Calculated properties

Within GGA-PBEsol, a Li dopant on a Cu site in tetragonal Ru2NiCu [P4/mmm] (1 in 9) is found to have a DOS near EF (about ±0.4 eV) of 1.234 states/eV per atom.
Within r²SCAN-L, tetragonal Mn2FeCoN4 [I-4] is found to have a DOS near EF (about ±0.4 eV) of 0.772 states/eV per atom.
A neutral Si antisite on the Ni site in monoclinic TiNiSi4 [C2/m] (36-atom cell) was studied in DFT-LDA, where its DOS near EF (about ±0.4 eV) equals 0.420 states/eV per atom.
Within GAM, rhombohedral MgRh2BiO6 [R3] (remark: doubtful: the average over energy may be far from the value at the Fermi level itself, and can even change the other way) is found to have a DOS near EF (about ±0.4 eV) of 0.294 states/eV per atom.
A neutral vacant As site (site 2 of 2) in hexagonal Y4As3Te [P63/mmc] (48-atom cell) was studied in HSE, where its DOS near EF (about ±0.4 eV) equals 0.259 states/eV per atom.
Within GGA-PBEsol, CrC [Cmcm] is found to have a DOS near EF (about ±0.4 eV) of 0.568 states/eV per atom.
rhombohedral Ca4AuAg2In [R-3m] was studied in HSE12, where its DOS near EF (about ±0.4 eV) equals 0.400 states/eV per atom.
Within vdW-DF-cx, rhombohedral Ca3LaAl8 [R3m] is found to have a DOS near EF (about ±0.4 eV) of 0.532 states/eV per atom.